## orthorhombic PtO₂ (Cmce, #64), temperature: 600, bands: hse06, doping: 21
Boltzmann transport at a constant relaxation time (r2SCAN's bands fitted to HSE06's, with spin-orbit coupling) results
thermopower at 600 K for hole doping of 10²¹ cm⁻³ within the constant scattering time approximation: 255 μV K⁻¹
inertial (conductivity) effective mass at 10²¹ holes/cm³ and 600 K: 3.66 m₀
Nv*K* (p = 10²¹ cm⁻³, T = 600 K): 3.0
peak thermoelectric power factor (PF) for holes at 600 K with a constant relaxation time of 10 fs: 50.2 μW/(cm K²)
doping-optimized p-type power factor along the most favorable axis at 600 K for a 10 fs scattering time: 77.0 μW/(cm K²)
ratio of the maximum p-type power factor along the best axis to the worst-axis power factor at the same carrier concentration and 600 K: 33.0